## Hf3 Sn2 (P4/mbm, No. 127)
optB88-vdW results
enthalpy of formation: -0.17 eV per atom

## MnN (I4/mmm), -1% biaxial strain in the (001) plane
DFT-LDA results
atomic volume: 7.9 Å³/atom

## NpCu4Al8 (I4/mmm), +4.5% biaxial strain in the (001) plane, other dimensions held
r²SCAN results
remark: doubtful: the result may have an error that comes from the set-up or the analysis
maximum atom-resolved spin moment: 3.884 μ_B

## Ge2 Se3 Sr1 (Immm, No. 71)
r²SCAN results
calculated lowest direct band-gap energy E_dir: 1.141 eV

## O2 Pd1 Rb2 (Immm, No. 71)
DFT-LDA results
atomic volume: 16.7 Å³/atom

## scandium nitride (P-6m2, No. 187)
HSE results
calculated band gap: 0.96 eV
experimental value: ScN (Fm-3m): band gap 0.9 eV

## In6 S1 Se5 (P3m1, No. 156)
r2SCAN+D3(BJ) results
bulk modulus B: 27 GPa

## ordered Co2Si0.5Ge0.5 (Pmc21, No. 26)
GGA-PBEsol results
a-axis lattice constant: 3.716 angstrom
b-axis lattice constant: 7.057 angstrom
lattice parameter c: 4.882 angstrom
density: 8.728 g/cm^3
average nearest-neighbor distance: 2.306 angstrom

## MgNb2Pt9 (P4/mmm)
HSE results
enthalpy of formation: -0.80 eV per atom

## La3ScBiSb3 (Amm2)
GGA-PBEsol results
enthalpy of formation: -1.09 eV per atom

## niobium dioxide (C2/m, No. 12)
LDA (VWN) results
D(E) averaged from about 0.4 eV below to about 0.4 eV above E_F: 0.293 states/eV per atom

## Cs1 Hg2 P1 Rb1 Sb1 (P-3m1, No. 164)
SOGGA results
calculated band gap: 0.00 eV